Relaxed structures from a DFT study of these cases:
- an N vacancy with added 2 H near the interface of Al2SiO5 on GaN(0001)
- an N vacancy near the interface of Al2SiO5 on GaN(0001)

They can include metastable forms and reference structures, such as a clean host or a free molecule. Learned potentials proposed many of the starting structures, and made any amorphous part.

A periodic cell (Al30Ga75H6N74O76Si15, charge +2, net moment 1 μB), relaxed in HSE06:
276
Lattice="11.4785 0 0 -0.4415 11.47 0 0.5053 -0.5656 23.5528" pbc="T T T"
N 3.58 0.936 0.04
N 0.986 10.149 0.048
N 0.461 1.674 0.064
N 2.689 3.974 0.096
N 8.064 5.564 0.083
N 10.272 7.86 0.071
N 7.227 8.614 0.066
N 9.37 10.881 0.085
Ga 8.453 0.736 0.498
Ga 5.377 1.505 0.493
Ga 7.565 3.744 0.543
Ga 3.627 7.545 0.543
Ga 10.677 3.015 0.641
Ga 4.502 4.527 0.576
Ga 1.41 5.311 0.626
Ga 9.863 6.02 0.612
Ga 6.685 6.834 0.631
Ga 5.84 9.844 0.571
Ga 2.806 10.57 0.596
Ga 2.235 2.203 0.689
Ga 0.575 8.345 0.656
Ga 8.929 9.093 0.729
Ga -0.342 11.39 0.714
N 8.461 0.7 2.485
N 5.389 1.457 2.484
N 7.589 3.752 2.516
N 3.608 7.576 2.543
N 5.837 9.892 2.54
N 2.282 2.206 2.62
N 10.676 2.993 2.591
N 4.505 4.513 2.552
N 1.416 5.313 2.58
N 9.815 6.054 2.573
N 6.714 6.822 2.591
N 0.552 8.348 2.594
N 8.937 9.112 2.648
N 2.749 10.632 2.565
N -0.356 11.388 2.636
Ga 5.825 3.243 3.148
Ga 6.708 0.198 3.163
Ga 3.637 0.939 3.184
Ga 0.511 1.712 3.227
Ga 8.898 2.48 3.163
Ga 2.742 4.019 3.169
Ga 11.132 4.781 3.198
Ga 8.036 5.537 3.173
Ga 4.937 6.302 3.164
Ga 1.874 7.078 3.225
Ga 10.266 7.829 3.225
Ga 7.147 8.604 3.201
Ga 4.071 9.353 3.173
Ga 0.995 10.129 3.228
Ga 9.34 10.91 3.218
N 6.711 0.19 5.139
N 8.906 2.474 5.13
N 5.824 3.245 5.119
N 2.734 4.019 5.135
N 8.037 5.536 5.141
N 4.938 6.307 5.133
N 3.621 0.951 5.165
N 0.515 1.707 5.181
N 11.132 4.774 5.15
N 1.861 7.084 5.179
N 10.262 7.844 5.181
N 7.146 8.607 5.163
N 4.063 9.368 5.155
N 0.986 10.139 5.19
N 9.355 10.903 5.174
Ga 5.394 1.472 5.744
Ga 2.282 2.246 5.736
Ga 4.502 4.526 5.746
Ga 11.563 -0.078 5.808
Ga 8.474 0.702 5.782
Ga 10.668 2.995 5.759
Ga 7.587 3.751 5.75
Ga 1.417 5.293 5.765
Ga 9.807 6.049 5.756
Ga 6.701 6.812 5.754
Ga 3.635 7.58 5.785
Ga 0.548 8.358 5.812
Ga 8.915 9.111 5.779
Ga 5.823 9.874 5.782
Ga 2.75 10.634 5.798
N 8.479 0.693 7.748
N 5.379 1.473 7.73
N 2.251 2.268 7.722
N 10.671 2.993 7.718
N 7.582 3.741 7.719
N 4.494 4.522 7.711
N 1.416 5.302 7.72
N 9.818 6.049 7.708
N 6.697 6.807 7.717
N 3.639 7.581 7.745
N 8.919 9.103 7.743
N 11.562 -0.087 7.789
N 0.565 8.385 7.781
N 5.816 9.871 7.758
N 2.753 10.66 7.825
Ga 3.594 1.019 8.24
Ga 6.706 0.191 8.331
Ga 0.488 1.713 8.343
Ga 8.919 2.485 8.348
Ga 5.808 3.265 8.343
Ga 2.738 4.053 8.347
Ga 11.138 4.772 8.326
Ga 8.042 5.542 8.288
Ga 10.265 7.832 8.329
Ga 7.154 8.58 8.349
Ga 4.942 6.288 8.38
Ga 1.878 7.073 8.362
Ga 4.066 9.335 8.423
Ga 9.342 10.871 8.399
Ga 0.988 10.159 8.455
N 8.062 5.536 10.222
N 6.704 0.188 10.287
N 0.486 1.691 10.315
N 8.938 2.487 10.32
N 5.782 3.227 10.306
N 2.732 4.059 10.329
N 11.157 4.753 10.284
N 4.952 6.223 10.348
N 1.887 7.059 10.3
N 10.299 7.805 10.269
N 7.153 8.556 10.312
N 4.092 9.239 10.404
N 9.317 10.852 10.389
N 1.007 10.185 10.511
Ga 2.218 2.303 10.799
Ga 7.593 3.789 10.84
Ga 9.82 6.032 10.829
Ga 8.469 0.718 10.941
Ga 6.72 6.759 10.893
Ga 0.554 8.303 10.911
Ga 5.873 9.846 10.882
Ga 11.486 -0.057 11.037
Ga 5.485 1.455 10.977
Ga 10.684 3.018 10.959
Ga 4.49 4.491 11.049
Ga 1.397 5.327 10.95
Ga 8.929 9.008 10.986
H 3.917 0.424 11.13
Ga 3.635 7.434 11.093
Ga 2.795 10.352 11.232
H 9.052 8.636 12.468
O 2.263 2.014 12.633
O 7.577 3.821 12.684
O 9.798 5.662 12.671
O 6.844 6.392 12.68
O 0.934 8.21 12.706
O 5.764 10.245 12.689
O 8.322 1.054 12.814
O 5.484 1.803 12.8
O 1.168 5.444 12.848
O 11.079 0.371 12.876
O 11.132 3.145 12.852
O 4.14 4.106 12.914
O 3.546 7.015 12.872
H 4.476 10.109 12.932
O 3.408 10.033 13.068
Al 7.142 2.273 13.427
Al 0.634 1.755 13.474
Al 11.126 4.816 13.488
Al 8.21 5.422 13.489
Al 3.864 2.207 13.573
Al 2.162 6.59 13.81
Al 9.501 0.175 13.869
O 8.091 10.08 13.92
Si 0.521 8.784 14.149
Si 6.446 10.037 14.158
Al 6.359 6.985 14.305
O 10.468 8.9 14.437
O 1.322 10.169 14.404
O 3.515 0.761 14.462
Si 4.265 4.704 14.455
Si 2.857 10.681 14.498
O 8.136 7.01 14.611
O 5.955 8.597 14.647
O 8.809 4.456 14.833
O 5.556 5.533 14.824
Al 8.82 8.619 14.821
O 1.133 7.511 15.032
O 0.877 1.699 15.133
O 7.111 2.387 15.092
O 4.045 3.184 15.123
O 2.956 5.479 15.106
O 6.438 -0.321 15.187
O 11.214 5.235 15.257
O 9.735 0.763 15.435
O 3.536 10.247 15.932
Si 9.784 4.744 16.018
O 8.543 9.316 16.337
Al 0.092 6.75 16.434
Al 1.082 0.852 16.567
Si 6.682 2.446 16.592
Al 5.634 -0.344 16.723
O 5.308 1.538 16.847
Al 3.629 2.451 16.809
O 10.124 3.36 16.836
O 9.705 6.106 16.934
O 0.795 10.608 16.875
Al 9.495 1.351 17
O 1.792 3.516 17.003
Al 2.787 5.075 17.001
O 6.62 3.902 17.219
O 2.716 1 17.274
O 11.155 8.193 17.319
O 1.464 6.211 17.418
O 7.78 1.607 17.528
Al 2.656 10.665 17.472
Al 0.238 3.251 17.715
O 4.036 3.932 17.747
O 3.882 6.626 17.701
O 6.703 6.78 17.722
Si 8.139 9.722 17.794
O 6.526 10.165 17.775
O 11.319 1.398 17.859
Si 0.385 9.441 17.947
O 9.378 -0.27 18.194
Al 8.425 6.727 18.215
O 2.009 9.071 18.212
O 4.216 10.85 18.268
Si 5.32 6.916 18.525
Al 2.413 7.346 18.47
Al 5.593 4.114 18.606
O 8.468 8.451 18.74
O 11.307 4.121 19.148
Al 10.743 0.158 19.249
O 11.228 10.201 19.181
O 8.825 5.312 19.255
O 4.975 8.326 19.256
Al 5.449 10.075 19.25
Al 7.54 1.738 19.406
O 9.166 2.549 19.44
O 6.197 2.827 19.636
O 5.385 5.611 19.554
Si 9.759 4.095 19.658
O 7.103 0.083 19.986
O 2.059 6.967 20.062
O 10.68 0.911 20.895
O 5.347 10.029 21.098
O 1.73 -0.367 21.301
O 7.662 2 21.342
O 1.412 2.58 21.317
O 10.123 3.822 21.283
O 2.316 4.738 21.327
O 9.379 7.314 21.308
O 4.604 2.633 21.416
O 6.339 7.511 21.364
O 2.921 9.053 21.377
O 8.032 9.846 21.352
Al 9.435 2.153 21.538
Si 6.232 2.949 21.519
O 6.678 4.493 21.504
Al 5.655 5.89 21.521
O 0.282 6.039 21.487
Si 2.405 6.367 21.509
O 4.04 6.694 21.514
O 0.224 8.658 21.462
Si 6.756 10.799 21.494
Al 0.457 4.246 21.592
Al 4.597 8.449 21.565
Al 7.919 8.136 21.726
Al 0.827 1.002 21.759
Al 3.044 3.218 21.801
Si 1.51 9.601 21.824
Si 10.865 7.328 21.866
H 4.034 0.37 22.574
H 8.528 5.014 22.617
H 9.878 10.233 22.621
N 7.175 -0.334 23.262
N 9.459 1.942 23.432
N 6.309 2.701 23.421
N 2.306 6.537 23.381
N 11.681 4.183 23.525
N 5.465 5.729 23.542
N 4.62 8.752 23.517

A periodic cell (Al30Ga75H6N74O76Si15, charge +2, net moment 1 μB), relaxed in HSE06:
276
Lattice="11.4785 0 0 -0.4415 11.47 0 0.5053 -0.5656 23.5528" pbc="T T T"
N 3.598 0.917 0.034
N 0.474 1.653 0.05
N 1.001 10.128 0.039
N 2.702 3.951 0.089
N 8.08 5.546 0.083
N 10.284 7.838 0.064
N 7.244 8.599 0.067
N 9.387 10.861 0.083
Ga 8.471 0.712 0.509
Ga 5.395 1.489 0.49
Ga 3.646 7.527 0.546
Ga 7.579 3.73 0.555
Ga 4.515 4.508 0.573
Ga 1.422 5.283 0.627
Ga 9.881 5.999 0.615
Ga 6.703 6.816 0.637
Ga 5.855 9.828 0.569
Ga 2.82 10.551 0.594
Ga 2.25 2.181 0.686
Ga 10.698 2.991 0.651
Ga 0.587 8.324 0.652
Ga 8.947 9.073 0.733
Ga -0.325 11.371 0.712
N 8.489 0.679 2.488
N 5.414 1.439 2.477
N 7.616 3.734 2.52
N 4.523 4.493 2.546
N 3.628 7.551 2.54
N 5.859 9.871 2.533
N 2.305 2.183 2.615
N 10.704 2.97 2.596
N 1.437 5.286 2.58
N 9.84 6.03 2.575
N 6.734 6.801 2.593
N 0.573 8.322 2.59
N 8.959 9.09 2.65
N 2.769 10.608 2.56
N -0.333 11.369 2.632
Ga 5.849 3.228 3.146
Ga 6.734 0.175 3.157
Ga 3.66 0.917 3.184
Ga 0.54 1.689 3.24
Ga 8.927 2.459 3.173
Ga 2.765 3.992 3.179
Ga 11.157 4.757 3.214
Ga 8.061 5.52 3.181
Ga 4.958 6.279 3.173
Ga 1.896 7.051 3.23
Ga 10.286 7.805 3.232
Ga 7.168 8.585 3.208
Ga 4.093 9.329 3.17
Ga 1.013 10.105 3.228
Ga 9.367 10.887 3.226
N 6.75 0.164 5.122
N 8.947 2.455 5.139
N 5.859 3.239 5.107
N 2.765 3.986 5.146
N 8.068 5.523 5.145
N 4.965 6.282 5.142
N 4.091 9.338 5.142
N 3.658 0.924 5.159
N 0.555 1.683 5.19
N 11.164 4.747 5.168
N 1.888 7.05 5.184
N 10.282 7.818 5.186
N 7.171 8.586 5.169
N 1 10.111 5.184
N 9.387 10.88 5.178
Ga 5.443 1.459 5.717
Ga 7.624 3.736 5.748
Ga 11.591 -0.095 5.826
Ga 8.506 0.679 5.783
Ga 2.322 2.211 5.767
Ga 10.714 2.965 5.786
Ga 4.529 4.502 5.763
Ga 1.452 5.259 5.792
Ga 9.837 6.024 5.773
Ga 6.727 6.792 5.768
Ga 3.661 7.558 5.793
Ga 0.571 8.327 5.813
Ga 8.94 9.091 5.791
Ga 5.843 9.857 5.782
Ga 2.771 10.598 5.783
N 8.519 0.676 7.747
N 5.464 1.479 7.665
N 7.639 3.735 7.71
N 4.524 4.497 7.734
N 9.854 6.02 7.726
N 6.722 6.79 7.734
N 11.585 -0.096 7.808
N 2.327 2.202 7.753
N 10.741 2.955 7.752
N 1.464 5.249 7.754
N 3.663 7.56 7.755
N 0.583 8.339 7.773
N 8.938 9.089 7.758
N 5.829 9.862 7.759
N 2.761 10.608 7.772
Ga 3.699 0.941 8.183
Ga 6.745 0.183 8.314
Ga 8.967 2.468 8.342
Ga 5.873 3.264 8.332
Ga 8.074 5.528 8.31
Ga 10.283 7.812 8.339
Ga 0.575 1.683 8.414
Ga 2.78 3.978 8.401
Ga 11.175 4.743 8.353
Ga 4.96 6.27 8.397
Ga 1.905 7.039 8.369
Ga 7.163 8.573 8.36
Ga 4.071 9.325 8.433
Ga 0.994 10.119 8.443
Ga 9.367 10.861 8.424
H 3.93 0.981 9.814
N 8.08 5.531 10.247
N 6.69 0.219 10.285
N 8.983 2.483 10.297
N 5.871 3.273 10.324
N 11.184 4.73 10.329
N 1.903 7.02 10.31
N 10.282 7.787 10.28
N 7.127 8.572 10.325
N 0.593 1.668 10.42
N 2.774 3.955 10.388
N 4.947 6.23 10.368
N 4.047 9.301 10.424
N 9.294 10.864 10.425
N 0.902 10.095 10.457
Ga 5.396 1.501 10.772
Ga 9.837 6.022 10.838
Ga 7.657 3.767 10.888
Ga 1.456 5.272 10.942
Ga 6.722 6.76 10.886
Ga 0.55 8.251 10.908
Ga 5.839 9.88 10.892
Ga 8.44 0.757 10.953
Ga 10.714 2.983 10.969
Ga 8.915 9.006 10.989
Ga 11.488 -0.086 11.055
Ga 4.523 4.478 11.075
Ga 3.636 7.475 11.104
Ga 2.293 2.26 11.159
Ga 2.688 10.491 11.188
O 4.042 1.647 11.979
H 8.989 8.595 12.475
O 7.828 3.866 12.717
O 9.852 5.79 12.72
O 6.846 6.394 12.685
O 0.95 8.164 12.714
O 5.78 10.349 12.684
O 8.405 1.183 12.796
O 11.052 0.342 12.938
O 1.215 5.407 12.853
O 3.578 7.033 12.884
O 1.884 2.419 12.977
O 10.836 3.161 12.961
O 4.216 4.1 12.963
H 4.404 10.174 12.968
O 3.394 10.062 13.13
Al 11.151 4.856 13.456
Al 8.25 5.497 13.461
Al 0.38 1.811 13.636
Al 3.568 2.28 13.601
Al 9.457 0.184 13.802
Al 2.187 6.593 13.799
O 8.096 10.128 13.909
Al 8.219 2.616 13.963
Si 0.516 8.751 14.144
Si 6.435 10.089 14.139
Al 6.345 6.98 14.299
O 10.458 8.843 14.427
O 1.289 10.137 14.437
O 3.338 0.812 14.516
Si 4.297 4.696 14.494
Si 2.804 10.71 14.522
O 8.14 6.966 14.642
O 6.026 8.616 14.605
O 8.798 4.317 14.828
Al 8.796 8.611 14.776
O 6.819 2.468 14.943
O 5.567 5.551 14.881
O 1.134 7.484 15.038
O 9.315 1.325 15.148
O 2.976 5.495 15.117
O 6.426 -0.314 15.21
O 3.98 3.192 15.16
O 11.174 5.236 15.242
O 0.522 1.579 15.298
Si 9.779 4.742 16.019
O 3.508 10.295 15.957
O 8.56 9.4 16.262
Al 0.103 6.756 16.422
Si 6.577 2.461 16.502
Al 5.596 -0.339 16.727
Al 1.084 0.827 16.674
O 5.242 1.53 16.845
Al 3.588 2.45 16.837
O 10.116 3.369 16.84
Al 9.447 1.497 16.928
O 9.652 6.099 16.903
O 0.793 10.586 16.921
O 1.778 3.495 16.959
Al 2.785 5.074 16.987
O 6.549 3.904 17.174
O 11.144 8.171 17.335
O 2.696 0.999 17.357
O 7.719 1.641 17.426
O 1.449 6.189 17.425
Al 2.645 10.646 17.522
Al 0.244 3.241 17.718
O 3.869 6.629 17.712
O 6.694 6.787 17.723
Si 8.127 9.752 17.728
O 3.991 3.927 17.784
O 6.511 10.161 17.751
O 11.291 1.41 17.883
Si 0.354 9.421 17.987
O 9.36 -0.211 18.069
Al 8.41 6.734 18.217
O 1.978 9.054 18.267
O 4.211 10.838 18.292
Si 5.312 6.911 18.531
Al 2.394 7.324 18.493
Al 5.572 4.104 18.601
O 8.478 8.48 18.662
O 11.302 4.124 19.132
Al 10.678 0.183 19.221
O 8.83 5.313 19.243
Al 5.464 10.067 19.249
O 11.137 10.201 19.177
O 9.153 2.549 19.32
O 4.979 8.321 19.266
Al 7.535 1.74 19.353
O 5.388 5.602 19.549
O 6.196 2.82 19.617
Si 9.748 4.076 19.635
O 7.133 0.076 19.96
O 2.057 6.939 20.086
O 10.655 0.908 20.882
O 5.368 10.03 21.092
O 1.713 -0.397 21.28
O 7.684 2.001 21.306
O 1.415 2.558 21.3
O 10.111 3.772 21.253
O 2.323 4.717 21.329
O 9.384 7.32 21.29
O 8.05 9.836 21.334
O 4.619 2.625 21.407
O 6.356 7.504 21.357
O 0.247 8.621 21.449
O 2.94 9.052 21.365
Si 6.248 2.941 21.51
O 6.697 4.483 21.488
Al 5.678 5.881 21.527
O 0.24 5.993 21.47
Si 2.44 6.34 21.522
O 4.063 6.682 21.509
Si 6.779 10.796 21.483
Al 9.436 2.125 21.58
Al 0.454 4.221 21.588
Al 4.614 8.445 21.558
Al 0.822 0.979 21.743
Al 7.931 8.132 21.736
Al 3.051 3.194 21.796
Si 1.521 9.578 21.816
Si 10.868 7.302 21.857
H 4.052 0.349 22.568
H 8.54 4.995 22.617
H 9.893 10.212 22.619
N 7.197 -0.345 23.252
N 6.329 2.685 23.408
N 2.32 6.513 23.375
N 9.471 1.921 23.451
N 11.691 4.157 23.519
N 5.484 5.712 23.536
N 4.635 8.734 23.509

A periodic cell (Al30Ga75H6N74O76Si15, net moment 1 μB), relaxed in HSE06:
276
Lattice="11.4785 0 0 -0.4415 11.47 0 0.5053 -0.5656 23.5528" pbc="T T T"
N 3.573 0.939 0.028
N 0.98 10.153 0.04
N 0.453 1.676 0.055
N 2.682 3.979 0.087
N 8.056 5.567 0.078
N 10.266 7.863 0.068
N 7.219 8.617 0.061
N 9.362 10.885 0.08
Ga 8.445 0.741 0.504
Ga 5.369 1.51 0.496
Ga 7.557 3.746 0.545
Ga 3.621 7.55 0.546
Ga 10.669 3.018 0.639
Ga 4.495 4.531 0.579
Ga 1.403 5.314 0.626
Ga 9.856 6.022 0.614
Ga 6.677 6.836 0.634
Ga 5.832 9.847 0.577
Ga 2.8 10.573 0.598
Ga 2.228 2.206 0.685
Ga 0.57 8.349 0.658
Ga 8.92 9.097 0.731
Ga -0.35 11.393 0.714
N 8.448 0.703 2.482
N 5.378 1.461 2.472
N 7.577 3.755 2.51
N 4.497 4.516 2.544
N 3.599 7.581 2.536
N 5.826 9.898 2.537
N 2.272 2.208 2.605
N 10.665 2.996 2.579
N 1.406 5.316 2.57
N 9.804 6.057 2.566
N 6.703 6.827 2.585
N 0.543 8.352 2.588
N 8.925 9.116 2.643
N 2.739 10.634 2.553
N -0.368 11.389 2.628
Ga 6.691 0.206 3.179
Ga 3.626 0.941 3.191
Ga 0.502 1.715 3.231
Ga 8.888 2.483 3.171
Ga 5.813 3.241 3.162
Ga 2.733 4.019 3.175
Ga 11.123 4.782 3.202
Ga 8.025 5.539 3.179
Ga 4.926 6.305 3.173
Ga 1.865 7.081 3.228
Ga 10.255 7.833 3.231
Ga 7.134 8.61 3.211
Ga 4.058 9.36 3.188
Ga 0.987 10.134 3.239
Ga 9.328 10.915 3.226
N 6.687 0.203 5.141
N 3.606 0.953 5.139
N 8.895 2.477 5.123
N 5.808 3.241 5.119
N 2.725 4.021 5.12
N 11.12 4.775 5.143
N 8.024 5.54 5.134
N 4.926 6.312 5.129
N 0.502 1.709 5.164
N 1.849 7.085 5.169
N 10.247 7.847 5.174
N 7.131 8.614 5.161
N 4.046 9.377 5.152
N 0.973 10.143 5.184
N 9.335 10.908 5.169
Ga 11.549 -0.072 5.817
Ga 8.45 0.707 5.796
Ga 5.35 1.472 5.8
Ga 2.277 2.239 5.76
Ga 10.661 2.992 5.768
Ga 7.571 3.751 5.761
Ga 4.489 4.527 5.757
Ga 1.41 5.29 5.771
Ga 9.796 6.05 5.764
Ga 6.688 6.817 5.764
Ga 3.622 7.59 5.794
Ga 0.537 8.362 5.819
Ga 8.901 9.116 5.791
Ga 5.804 9.887 5.8
Ga 2.736 10.657 5.839
N 8.453 0.7 7.748
N 2.234 2.27 7.682
N 10.658 2.992 7.713
N 7.574 3.747 7.71
N 4.485 4.529 7.704
N 1.406 5.302 7.712
N 9.808 6.049 7.703
N 6.687 6.815 7.715
N 3.624 7.586 7.74
N 8.903 9.106 7.744
N 11.539 -0.086 7.778
N 5.32 1.477 7.751
N 0.547 8.374 7.769
N 5.798 9.885 7.76
N 2.73 10.668 7.813
Ga 2.723 4.03 8.348
Ga 11.132 4.768 8.33
Ga 8.031 5.544 8.297
Ga 10.251 7.833 8.339
Ga 6.663 0.221 8.361
Ga 0.496 1.717 8.355
Ga 8.909 2.489 8.359
Ga 5.795 3.26 8.363
Ga 4.926 6.291 8.383
Ga 1.865 7.068 8.37
Ga 7.13 8.594 8.361
Ga 4.034 9.354 8.429
Ga 9.322 10.883 8.409
Ga 3.525 1.031 8.519
Ga 0.973 10.156 8.457
N 8.07 5.559 10.224
N 6.68 0.231 10.303
N 0.508 1.683 10.314
N 8.951 2.498 10.32
N 5.842 3.294 10.303
N 2.735 4.002 10.308
N 11.159 4.749 10.281
N 4.941 6.243 10.339
N 1.876 7.029 10.303
N 10.278 7.797 10.274
N 7.127 8.576 10.313
N 4.059 9.261 10.401
N 9.292 10.859 10.389
N 0.939 10.119 10.478
Ga 2.435 2.078 10.663
Ga 7.61 3.805 10.843
Ga 9.828 6.025 10.83
Ga 8.438 0.735 10.94
Ga 10.726 2.993 10.942
Ga 1.43 5.259 10.932
Ga 6.708 6.771 10.884
Ga 0.543 8.273 10.913
Ga 5.839 9.893 10.882
Ga 11.484 -0.059 11.002
Ga 5.361 1.51 10.982
Ga 4.48 4.483 11.009
Ga 8.909 9.018 10.98
Ga 3.623 7.456 11.082
Ga 2.744 10.442 11.18
H 3.946 0.319 11.598
H 9.033 8.645 12.467
O 2.304 2.02 12.581
O 7.648 3.845 12.694
O 9.825 5.68 12.684
O 6.858 6.405 12.675
O 0.943 8.177 12.722
O 5.809 10.222 12.69
O 8.378 1.072 12.824
O 1.185 5.43 12.839
O 11.121 0.359 12.868
O 5.58 1.87 12.857
O 11.141 3.138 12.853
O 4.149 4.12 12.885
O 3.567 6.977 12.854
H 4.409 9.917 13.002
O 3.42 9.799 13.193
Al 0.704 1.759 13.406
Al 7.205 2.298 13.435
Al 3.905 2.17 13.506
Al 11.15 4.806 13.471
Al 8.232 5.44 13.482
Al 2.162 6.601 13.773
Al 9.555 0.186 13.855
O 8.127 10.098 13.947
Si 6.471 10.045 14.146
Si 0.54 8.78 14.156
Al 6.361 6.987 14.292
O 3.577 0.706 14.403
Si 4.263 4.699 14.415
O 1.331 10.164 14.442
O 10.488 8.869 14.465
Si 2.893 10.63 14.499
O 8.143 7.013 14.613
O 5.999 8.603 14.671
O 5.546 5.538 14.818
Al 8.825 8.623 14.815
O 8.79 4.485 14.858
O 1.16 7.508 15.043
O 0.921 1.701 15.083
O 7.232 2.364 15.117
O 4.048 3.169 15.084
O 2.955 5.47 15.092
O 6.469 -0.328 15.201
O 11.216 5.24 15.253
O 9.802 0.729 15.447
Si 9.791 4.757 16.015
O 3.552 10.258 15.972
Al 0.107 6.759 16.416
O 8.567 9.28 16.358
Al 1.088 0.861 16.521
Si 6.715 2.438 16.583
Al 5.628 -0.353 16.707
O 5.332 1.539 16.824
Al 3.658 2.449 16.751
O 10.123 3.369 16.839
O 9.721 6.114 16.945
O 0.803 10.627 16.902
Al 9.503 1.346 16.984
O 1.777 3.529 16.989
Al 2.781 5.07 16.956
O 2.725 1.019 17.244
O 6.632 3.891 17.217
O 11.18 8.19 17.336
O 1.471 6.21 17.411
O 7.797 1.602 17.547
Al 2.662 10.689 17.483
Al 11.715 3.255 17.708
O 4.037 3.929 17.711
O 3.89 6.637 17.693
O 6.711 6.779 17.733
O 11.326 1.402 17.849
Si 8.146 9.713 17.799
O 6.532 10.155 17.783
Si 0.4 9.446 17.957
O 9.384 -0.278 18.198
Al 8.437 6.733 18.209
O 2.023 9.081 18.224
O 4.224 10.876 18.286
Si 5.321 6.917 18.521
Al 2.415 7.346 18.456
Al 5.584 4.109 18.586
O 8.47 8.449 18.762
Al 10.754 0.163 19.235
O 11.311 4.115 19.155
Al 5.453 10.078 19.247
O 11.233 10.201 19.192
O 8.831 5.318 19.258
O 4.978 8.326 19.26
Al 7.539 1.741 19.406
O 9.164 2.556 19.458
O 5.375 5.603 19.545
O 6.192 2.829 19.631
Si 9.761 4.1 19.66
O 7.107 0.087 19.992
O 2.057 6.97 20.052
O 10.681 0.916 20.885
O 5.347 10.03 21.096
O 1.73 -0.363 21.297
O 7.655 2.006 21.341
O 1.41 2.582 21.311
O 10.122 3.831 21.286
O 2.311 4.742 21.318
O 9.376 7.316 21.309
O 4.597 2.639 21.407
O 6.337 7.508 21.358
O 2.916 9.056 21.37
O 8.028 9.845 21.353
Al 9.43 2.159 21.529
Si 6.226 2.953 21.516
O 6.675 4.497 21.497
Al 5.648 5.89 21.518
O 0.28 6.045 21.48
Si 2.399 6.371 21.502
O 4.034 6.696 21.503
O 0.221 8.661 21.458
Si 6.754 10.8 21.497
Al 0.454 4.25 21.588
Al 4.593 8.45 21.558
Al 7.914 8.136 21.724
Al 0.822 1.004 21.754
Al 3.039 3.223 21.798
Si 1.507 9.605 21.821
Si 10.861 7.332 21.867
H 4.028 0.371 22.563
H 8.519 5.016 22.613
H 9.865 10.239 22.616
N 7.169 -0.33 23.259
N 9.452 1.944 23.423
N 6.3 2.705 23.412
N 2.3 6.542 23.371
N 11.675 4.187 23.517
N 5.457 5.732 23.533
N 4.614 8.754 23.507
